praseodymium tungsten nitride PrWN3 (R3c, rhombohedral), (10-14) slab by r²SCAN (remark: may be polar) => surface formation energy 1.60 J/m^2
Li-Th-Cu compound LiThCu4 (P63mc, hexagonal), (10-13) slab by r²SCAN => surface formation energy 1.44 J/m^2
Sn6As4OS (Pm), (201) surface by r²SCAN => surface formation energy 0.28 J/m^2
GaCa4LiAs2Te3 (1 0 1) (P2/m, monoclinic) by r2SCAN+rVV10 => surface formation energy 0.56 J/m^2
manganese cobalt nickel germanide MnCoNiGe (F-43m, cubic), (1 1 0) slab by r²SCAN => surface formation energy 1.66 J/m^2
cobalt telluride CoTe3 (P-31m, trigonal), (11-22) slab, no spin by r2SCAN+rVV10 => surface formation energy 0.55 J/m^2
Ta-W-Mo compound TaW2Mo (Pmma, orthorhombic), (1 1 2) slab by r²SCAN => surface formation energy 3.27 J/m^2
TaGaPbBaO6 (1 0 0) (F-43m, cubic) by r²SCAN => surface formation energy 1.02 J/m^2
tungsten carbide W35C37 (P3m1, trigonal), (0001) slab by r²SCAN => surface formation energy 3.90 J/m^2
cesium copper palladium iodide Cs2CuPdI5 (P4/mmm, tetragonal), (0 0 1) slab by r²SCAN (remark: perhaps lowered by a distortion) => surface formation energy 0.08 J/m^2
ZrSn(BO3)2 (R-3), (0001) surface by r2SCAN+rVV10 => surface formation energy 0.28 J/m^2
Nb3Re2Sn2 (I4/mmm), (001) surface by r²SCAN => surface formation energy 0.41 J/m^2